Calculations on NaGeH (P21/m, #11) with hybrid DFT (HSE06) yield a calculated energy band gap of 0.6 eV.

Calculations on PdSe2 (Pbcn) with DFT (r2SCAN) yield a main component Vzz of the EFG tensor at Se of 29.2 ×10²¹ V/m² and an EFG asymmetry parameter η at the Se site of 0.38.

With hybrid DFT (HSE06), we obtain for Li3At2Cl (Imm2, #44) a calculated energy band gap of 4.0 eV.

Calculations on CuTe3 (R-3m) with r2SCAN+rVV10 yield an interband imaginary permittivity ε″ at 3 eV of 2.9 and an interband imaginary permittivity ε″ at 5 eV of 3.5.